According to LAK on r2SCAN geometries, a Zn atom (bonded to 5 O; 3.62 Å from the defect) at an O vacancy (charge +2; the missing O was bonded to 3 In and 1 Ga; nearest metals In at 2.2 Å, Ga at 2.4 Å, In at 2.4 Å, In at 2.6 Å and Ga at 3.4 Å) in glassy InGaZnO4 (remark: such values missed their lab check; a learned potential made the glass) has a quadrupole coupling C_Q of ⁶⁷Zn of 38.8 MHz. According to CCSD(T)//ωB97X-D3(BJ), the gas-phase dissociative electron attachment e⁻ + SnMe2I2 → SnMeI2⁻ + CH3 (remark: not checked against measurements) has a thermochemical threshold energy at 0 K of -0.45 eV. According to r²SCAN, Bi solute at the Σ5(310)[001] STGB in fcc Cu (segregation site: most open Cu, boundary area per solute atom = 0.81 nm²) (remark: this method missed its lab check) has a segregation energy from a substitutional site in bulk Cu (negative if bound) of -1.56 eV. At the ωB97X-D3(BJ) level, gaseous Ir(OAc) (name: (acetato)iridium) (remark: a ground state's spin is unsure) shows a Hirshfeld charge on the Ir atom of 0.21 e, a Hirshfeld charge on the acetato ligand of -0.21 e, a Hirshfeld spin population on the Ir atom of 1.84 and a Hirshfeld spin population on the acetato ligand of 0.16. According to transition-state theory on ωB97M-V//r2SCAN+rVV10, the reaction O-H* + AlMe2Cl → O-AlMeCl* + CH4 (first ligand exchange) on hydroxylated α-cristobalite SiO2(101) with 4.9 single silanols per nm² (surface cell area 1.63 nm²) (remark: r2SCAN+rVV10 missed its lab check on barriers) has a log10 of the rate constant of crossing the barrier in s⁻¹ (from the adsorbed state, 100 °C) of 3.6, a log10 of the rate constant of crossing the barrier in s⁻¹ (from the adsorbed state, 200 °C) of 5.6, a log10 of the rate constant of crossing the barrier in s⁻¹ (from the adsorbed state, 300 °C) of 7.0 and a log10 of the rate constant of crossing the barrier in s⁻¹ (from the adsorbed state, 400 °C) of 8.0. At the transition-state theory on PBE0-D3(BJ) level, the gas-phase reaction Te(tBu)2 + H2O → Te(tBu)(OH) + isobutane (remark: not checked against measurements; the barrier from the reactants' complex may be much higher) shows a log10 of the rate per molecule in s⁻¹ under 100 Pa of the co-reactant (200 °C) of -21.7, a log10 of the rate per molecule in s⁻¹ under 100 Pa of the co-reactant (300 °C) of -17.4 and a log10 of the rate per molecule in s⁻¹ under 100 Pa of the co-reactant (400 °C) of -14.4. At the HSE06 on r2SCAN geometries level, InGaZnO4 (space group R3m) doped with 3.1×10²¹ cm⁻³ Ta on 25% of the Ga sites (host crystal with unmixed Ga and Zn layers at its undoped r2SCAN lattice constants, regularly spaced neutral dopants, without spin-orbit effects) (remark: not checked against measurements; dopant states pin the Fermi level, so the carrier count is an estimate) shows a Fermi level above the conduction band edge of 2.306 eV. At the ωB97X-D3(BJ) level, the product complex of the gas-phase protolysis Rh(Me-amd)(CO)2 + HCl → RhCl(CO)2 + HMe-amd (singlet; HMe-amd: N,N'-dimethylacetamidine, Me-amd: N,N'-dimethylacetamidinate) shows a H-N distance (bond that the reaction forms) of 1.01 Å and a H-N Mayer bond order (bond that the reaction forms) of 0.93. At the rev-vdW-DF2 level, the band of the wag of SiH2 bonded to two Ge (one mode per cell) at the reacting site after the step SiH2(g) → SiH2* (at neighbouring atoms of two dimers in one row (bare Ge and bare Ge)) on adsorbate-free Si(001)-(2x1) (2.4 nm² supercell) (remark: not checked against measurements; the product may have lower forms) shows an infrared intensity (per cell, field normal to the surface) of 0.1 km/mol. At the r2SCAN+rVV10 level, Ta-doped antipolar o-HfO2 (Pbca) with 12.5% Ta and 3.12% compensating vacancies, both as fractions of the cation sites (unstressed, disorder represented by a single Hf27Ta4O64 quasirandom cell) shows an effective coordination number of Ta of 6.4, a mean bond length of Ta of 2.037 Å, an effective coordination number of Hf of 6.8, a mean bond length of Hf of 2.130 Å, an effective coordination number of O of 3.3 and a mean bond length of O of 2.113 Å. According to harmonic transition-state theory on rev-vdW-DF2, the reaction cyclo[CH(O)CHCHCHCH]* → cyclo[CCHCH(O)CHCH]* + H* on Ru(10-11) (remark: this method missed its lab check on barriers) has a log10 of the forward rate constant in s⁻¹ (200 °C) of 8.2, a log10 of the forward rate constant in s⁻¹ (300 °C) of 9.1, a log10 of the forward rate constant in s⁻¹ (400 °C) of 9.7 and a log10 of the backward rate constant in s⁻¹ (300 °C, per site at unit coverages) of 7.4. According to scalar-relativistic CCSD(T), an isolated pair of neutral P and Xe atoms (lowest electronic state found, relative to the separate atoms) (remark: not checked against measurements) has an interaction energy (1.1 Å apart) of 111.0 eV, an interaction energy (1.2 Å apart) of 77.99 eV, an interaction energy (1.3 Å apart) of 54.39 eV, an interaction energy (1.4 Å apart) of 37.60 eV, an interaction energy (1.5 Å apart) of 25.85 eV and an interaction energy (1.6 Å apart) of 17.75 eV. According to r²SCAN, interstitial Mg in bixbyite In2O3 [Ia-3] has a Bader charge of the Mg atom (defect charge +2) of 1.73 e. At the HSE06+D3(BJ)//r2SCAN+rVV10 level, one adsorbed Ta atom on the bare (10-10) surface of AlN (remark: the same calculation in r2SCAN+rVV10 missed its lab check on metal adatoms) shows an adsorption energy from the free atom (negative if bound) of -4.633 eV. According to r²SCAN, wurtzite AlN with Lu on 33.3% of the cation sites ((0001) film at 0% biaxial strain, one quasi-random Al32Lu16N48 cell) (remark: the same calculation in r2SCAN+rVV10 missed its lab check) has an electromechanical coupling kt² of 15.1 %. At the rev-vdW-DF2//r2SCAN+rVV10 level, the reaction [C2H5O]* + Hf(MeCp)2Me(OMe) → Me* + [C2H5O]Hf(MeCp)2(OMe) (Hf(MeCp)2Me(OMe) = methoxo(methyl)bis(methylcyclopentadienyl)hafnium) at a full inhibitor layer of ethanol (bound by EtOH → C2H5O* + ½ H2; 6.7 per nm²) on bare (110) face of tungsten (1.48 nm² surface unit cell) (remark: not checked against measurements; a higher saddle may lie on the way; an inhibitor lifts off the surface, over an unknown barrier; includes a rearrangement of the surface; the top may be a constrained point on the way into the layer) shows a transition-state energy (relative to the separated reactants) of 2.40 eV. At the HSE06 + Boltzmann transport with a constant mean free path level, tetragonal Hf2Cd [I4/mmm] (DFT-r2SCAN optimised crystal structure) (remark: the same calculation in r2SCAN missed its lab check; a component's sign depends on the scattering that is assumed) shows an ordinary weak-field Hall coefficient at 295 K (negative if electron-like) (field along a) of 11.2 ×10⁻¹⁰ m³/C, an ordinary weak-field Hall coefficient at 295 K (negative if electron-like) (field along c) of -3.98 ×10⁻¹⁰ m³/C and an ordinary weak-field Hall coefficient at 295 K (negative if electron-like) (averaged over directions) of 6.15 ×10⁻¹⁰ m³/C. At the PBEsol level, perovskite-phase BaTiO3 (film orientation: (001), biaxial strain: -3%, SG: P4mm, axes: pseudocubic, a ≤ b) (remark: not checked against measurements) shows a lattice constant a of 3.870 Å, a lattice constant b of 3.870 Å, a lattice constant c of 4.191 Å, a volume per formula unit of 62.78 Å³ and a mean bond angle at the anions that join octahedra of 171.8 degrees. At the PBE0-D3(BJ)//ωB97X-D3(BJ) level, gaseous Rh(NH3) (name: amminerhodium) (remark: not checked against measurements; more diffuse functions might bind the anion more; the ion is at best metastable) shows an anion vertical detachment energy of 0.31 eV. At the r²SCAN level, lutetium-doped ZrO2 in the polar Pca2_1 phase, Lu on 6.25% of cation sites with compensating V_O on 1.56% of O sites ((001) thin film under -2% biaxial strain, one quasirandom Zr30Lu2O63 supercell) (remark: not checked against measurements) shows a lattice constant a of 5.183 Å, a lattice constant b of 4.981 Å and a lattice constant c of 5.188 Å. At the r2SCAN+rVV10 level, a surface O atom (bonded to 2 Hf, and to Hf of the adsorbate; 0.6 Å below the adsorbate-free surface's top heavy atom) beside the adsorbed product of the step O-H* + HfCl4 → O-HfCl3* + HCl on OH-terminated m-HfO2(-111) (terminal OH: 2.3 nm⁻², bridging OH: 2.3 nm⁻²) (at a coverage of 0.76/nm²) (remark: the product may have lower forms) shows a shortest bond length O-Hf of 2.11 Å, a longest bond length O-Hf of 2.27 Å and a bond length O-Hf (to the adsorbate) of 2.00 Å. At the ωB97X-D3(BJ) level, gaseous CrO2Cl(NH2)⁻ (doublet, anion of: amidochlorodioxochromium) shows a Hirshfeld charge on the Cr atom of 0.56 e, a Hirshfeld charge on each O atom of -0.44 e, a Hirshfeld charge on the Cl atom of -0.38 e, a Hirshfeld charge on the amido ligand of -0.29 e, a Hirshfeld spin population on the Cr atom of 1.01 and a Hirshfeld spin population on each O atom of -0.03. At the r2SCAN-D4//ωB97X-D3(BJ) level, gaseous IrCp(CO) (remark: the singlet is spin-contaminated, so the true gap may be twice this; strong spin-orbit coupling is left out) shows an energy of the singlet relative to the triplet of 11.7 kJ/mol. At the RPBE level, In on Ti's site next to a vacancy of Ti in C54 TiSi2 [Fddd] (in the lowest form on its migration path) (remark: a rival form or path lies close; not checked against measurements) shows a relaxation volume of 8.0 Å³. According to harmonic transition-state theory on RPBE//rev-vdW-DF2, the surface reaction AlH(CH3)2_ads → Al(CH3)2_ads + H_ads on IrAl(110), Al/Ir termination (remark: it probably has a faster way to split) has a log10 of the backward rate constant in s⁻¹ (300 °C, per site at unit coverages) of 12.0 and a log10 of the reaction probability per collision from the gas (300 °C) of 0.0. According to r²SCAN, C on Ta's site in B-Ta2O5 [C2/c] has a unpaired electrons (charge +3) of 0.0, a unpaired electrons (charge +2) of 1, a unpaired electrons (charge +1) of 0.0 and a unpaired electrons (charge -1) of 0.0. According to optB88-vdW//rev-vdW-DF2, the surface step BH3* + Cl* → BH2* + HCl* on an Mo(110) slab carrying 8.9 preadsorbed Cl atoms per nm² (1.12 nm² surface supercell) (remark: the same calculation in rev-vdW-DF2 missed its lab check on clean surfaces' barriers; the layer rearranges into a higher form than its reference, and a lower one may exist) has an activation barrier from the separately adsorbed reactants of 1.14 eV and a reverse activation barrier from the separately adsorbed products of 0.84 eV. According to r2SCAN ΔSCF on r2SCAN+rVV10 geometries, a Si atom (in Cl5Si2; bonded to 2 Cl and Si, and to N of the surface) of the adsorbed product of the step N-H* + Si2Cl6 → N-Si(SiCl3)Cl2* + HCl (SiCl3 = trichlorosilyl) on β-Si3N4(0001) surface with 6.0 NH2 and 6.0 NH groups per nm² (at a coverage of 0.67/nm²) (remark: not checked against measurements; the product may have lower forms) has a core-level Si 2p3/2 binding-energy shift (relative to Si bonded to 3 Cl and Si in gaseous Si2Cl6) of -2.58 eV, an initial-state part of the Si 2p3/2 shift (relative to Si bonded to 3 Cl and Si in gaseous Si2Cl6) of -1.61 eV and a final-state (screening) part of the Si 2p3/2 shift (relative to Si bonded to 3 Cl and Si in gaseous Si2Cl6) of -0.97 eV. At the one-shot HSE06 on r2SCAN+rVV10 orbitals and geometries level, a free-standing (001) film of 6 cation layers cut from polar orthorhombic (Pca21) Hf0.5Zr0.5O2 (polar axis c, Hf and Zr in alternate planes, with 1 × (F⁻ added on the positive face and O replaced by F on the negative face) per 26 Å² cell) (remark: not checked against measurements; rough, as the bare film leaves this phase) shows an energy change from the bare film (per pair of charges put on the faces, taking up HF and giving off H2O, negative if favorable) of -1.385 eV. At the r²SCAN level, an O atom (neighbours In at 2.07 Å (which has 5 O), In at 2.10 Å (5 O), In at 2.12 Å (4 O), In at 2.53 Å (6 O); 2.79 Å from the defect) at an O vacancy holding two H (charge 0; as two H on metals; the missing O was bonded to 4 In; nearest metals In at 2.2 Å, In at 2.2 Å, In at 2.2 Å, In at 2.3 Å and In at 3.7 Å) in amorphous In-Ga-Zn-O (In:Ga:Zn = 4:1:1) (remark: not checked against measurements; a learned potential made the glass; includes a lasting rearrangement of the glass; with the core hole its sign may differ) shows an initial-state O 1s binding-energy shift (relative to its element's mean in the defect-free film) of 0.09 eV and an initial-state O 1s binding-energy shift (relative to the same atom without the defect) of -0.62 eV. According to scalar-relativistic r2SCAN, a neutral Y atom interacting with a neutral Hf atom in vacuum (lowest-lying state found, unrestricted orbitals) has an expectation value of S² (0.8 Å apart) of 0.75, an expectation value of S² (0.9 Å apart) of 3.76, an expectation value of S² (1 Å apart) of 0.76, an expectation value of S² (1.1 Å apart) of 0.76, an expectation value of S² (1.2 Å apart) of 3.76 and an expectation value of S² (1.3 Å apart) of 3.76. At the LAK on r2SCAN geometries level, an In atom (bonded to 6 O at 2.10 to 2.26 Å) in amorphous In-Ga-Zn-O (In:Ga:Zn = 10:1:1) (quenched structure 2, no defects) (remark: such values missed their lab check, which had only other elements; a learned potential made the glass) shows a quadrupole coupling C_Q of ¹¹⁵In of -123 MHz.